Task: estimate the DFT (LDA) result for ordered Si0.5Ge0.5O2 (space group P2_1).
Answer: mean atomic volume 13.7 Å^3/atom

Task: estimate the DFT-PBEsol result for indium replacing gallium in wurtzite gallium(III) nitride (1/18 substitution) (remark: doubtful: it includes the strain energy of another functional's geometry).
Answer: substitution energy E_sub 1.48 eV

Q: What does DFT (LDA) give for a neutral S-on-Mo antisite in 2H-MoS2 (space group P63/mmc) (under +1% of biaxial strain in the (0001) plane, 24-atom cell, S-rich) (remark: doubtful: it includes the strain energy of another functional's geometry)?
A: The energy of formation is 2.31 eV.

Q: What does DFT-PBEsol give for a neutral Hf-on-Nb antisite in HfTaNbC3 (space group P3m1) (24-atom cell, from the pure elements)?
A: The energy of formation is -0.85 eV.

Task: estimate the DFT-PBEsol result for HfZrTi4N6 (space group C2).
Answer: mean atomic volume 10.1 Å^3/atom

Q: What does PBE+D3(BJ) give for nitrogen replacing oxygen (site 2 of 2) in magnesium orthosilicate (Mg2SiO4) (space group P-3m1) (6.25% N doping)?
A: The net μ_spin per cell is 1 μB and the highest spin moment of any atom is 0.849 μB.

Task: estimate the PET-MAD-S 1.6 (machine-learned potential) result for ordered In0.5Al0.5N (space group P3m1).
Answer: mean atomic volume 12.9 Å^3/atom

Q: What does MS2 give for CSi3 (space group P-4m2)?
A: The electronic DOS in a window of about ±0.4 eV centered on the Fermi energy is 0.101 states/eV per atom.